wurtzite GaN [P63mc], B on Ga's site next to Mn on Ga's site, charge -1, C1 symmetry by RPBE at r²SCAN's lattice → length of the shortest B–N bond at the defect center 1.587 angstrom